| crystal | symmetry | system | method | remark | result | experiment |
|---|---|---|---|---|---|---|
| SnPtS4 | #164 | - | PBE+D3(BJ) | without LO-TO splitting | top zone-centre optical mode 348 cm-1 | - |
| layered hexagonal aluminum nitride | #194 | - | PBEsol0 | - | computed energy gap 5.6 eV | AlN (adamantine, P63mc): band gap = 6.2 eV (300 K) |
| CoZnTe2 | #164 | uniaxial strain ε = -0.75% along [11-20] | PBEsol | - | density of states within about 0.2 eV of the Fermi energy 0.694 states/eV per atom; average Fermi velocity 4.395 10⁵ m/s; E_strain 0.332 meV/atom; uniaxial stress σ (positive in tension) -0.536 GPa | - |
| Ti2GeSi3 | C2 | - | PBEsol | - | density of states within about 0.2 eV of the Fermi energy 0.368 states/eV per atom | - |
| Cd4HgS5 | R3m | - | Stillinger-Weber (force field) | - | K0 62 GPa | - |
| Pb3ZrTi2O9 | #65 | under 2 GPa | r²SCAN | - | CBM effective mass 0.75 m_0 | - |
| MnCoPd3Ni3 | P-4m2 | +1% biaxial strain in the (001) plane | r2SCAN+rVV10 | - | computed energy gap 0.0 eV | - |
| Sn5Ge3Si4 | #156 | uniaxial strain ε = -1.5% along [1-100] | PBEsol | - | lattice parameter along the a axis 4.137 angstrom; lattice parameter c 20.98 angstrom; crystal density 4.873 g/cm3; ⟨dNN⟩ 2.508 angstrom; shortest Ge nearest-neighbour distance 2.430 angstrom; maximum first-shell bond length around germanium 2.652 angstrom | - |
| InNaO | #123 | - | PBEsol | - | mean atomic volume 17 Å³/atom | - |
| ZrOS | P-4m2 | - | PBE | doubtful: it relaxed to a cell whose proportions differ from the given one's by over 8% | computed energy gap 1.6 eV | - |
| CoAg | #156 | -1% (0001) biaxial strain | PBEsol | - | density of states within about 0.2 eV of the Fermi energy 0.530 states/eV per atom; average Fermi velocity 5.175 10⁵ m/s; degree of spin polarisation around EF -43.69 %; largest local spin magnetic moment μ_spin 1.768 Bohr magnetons; E_strain 3.072 meV/atom; mean in-plane stress σ∥ (positive = tensile) -3.591 GPa | - |
| Ge2In2STe4 | #8 | under 4 GPa | r2SCAN+rVV10 | - | density of states within about 0.2 eV of the Fermi energy 0.262 states/eV per atom | - |
| Ti4FeS8 | #12 | under 2.5 GPa | LAK | - | computed energy gap 0.0 eV | - |
| ordered W0.5Mo0.5S2 | #6 | under biaxial strain of +2.25% in the (001) plane, other dimensions fixed | GFN1-xTB (tight binding) | doubtful | CBM effective mass 0.69 m_0 | - |
| lithium aluminate | #194 | - | LDA | - | computed lowest direct band-gap energy E_dir 4.066 eV | - |
| ordered Ta0.5Nb0.5N | #174 | - | PET-MAD-S 1.6 (machine-learned potential) | without LO-TO splitting | top zone-centre optical mode 735 cm-1 | - |